crystal & symmetry & method & bandgap pressure coefficient α_P [meV/GPa] & calculated bandgap volume deformation potential α_V [eV] & calculated rate of change of the minimum vertical gap with the natural logarithm of volume [eV] & inverse volume compressibility [GPa] \\
\hline
monoclinic SrAuSbTe3 & P2_1/m, monoclinic & r²SCAN+rVV10 & 60.4 & -2.20 & -3.29 & 36.4 \\